As measured, Cu2O (Pn-3m) has a formation enthalpy of -168.6 kJ/mol (cubic). When cubic red copper oxide (Cu2O) (Pn-3m) is calculated with DFT (r2SCAN), the heat of formation is -0.49 eV atom⁻¹. When BaCaNi2Ru2Ge4 (C222) is calculated with hybrid DFT (HSE06), the heat of formation is -0.52 eV atom⁻¹. We ran DFT (r2SCAN) on Sr3SSe2 (P-3m1) and found that its heat of formation is -2.41 eV atom⁻¹. When tetragonal Mg4IrCu (I422) is calculated with LAK (remark: doubtful: it includes the strain energy of another functional's geometry), the heat of formation is -0.29 eV atom⁻¹.